Computed values

formula; space group; method; result
Sc6CoCu5; Immm, #71; r²SCAN; "plasma energy 3.10 eV; root mean square (RMS) electron velocity on the Fermi surface 3.10 ×10⁵ m/s; product of resistivity and mean free path 17.0 ×10⁻¹⁶ Ω m²; minimum unscreened plasma frequency 2.76 eV; ω_p,max 3.34 eV; ρ × λ (best axis) 15.6 ×10⁻¹⁶ Ω m²"
Mg3Pd2Au; P4/mmm, #123; r²SCAN; theoretical bandgap 0.0 eV
RbHPO3F; P21/c, #14; r²SCAN; "first-neighbor distance r(H–O) 1.02 Å; first-neighbor distance r(P–O) 1.48 Å; first-neighbor distance r(P–F) 1.59 Å; first-neighbor distance r(Rb–O) 2.86 Å"
Co6NiAs4; P-6m2, #187; r²SCAN; "Co 3d contribution to N(E_F) in states per eV per Co atom 0.64; Ni 3d contribution to N(E_F) in states per eV per Ni atom 0.19; As 4s contribution to N(E_F) in states per eV per As atom 0.028; As 4p contribution to N(E_F) in states per eV per As atom 0.13"
Sc3Zr3PdTe2; P-62m, #189; r²SCAN; "imaginary part of the interband dielectric function at 3 eV 12; imaginary part of the interband dielectric function at 5 eV 9.8"
Y2Co(SO4)2(TeO3)2; P-1; r2SCAN+U; "hole band mass in a direction inclined at 5° to [100] 6.5 m₀; hole effective mass at 28° from the normal to the ac plane 15 m₀"
NaAgCu2Se2; P-3m1; r²SCAN; mean atomic volume 19 Å^3/atom
Fe25Si9; P-3; r²SCAN; formation energy -0.2 eV per atom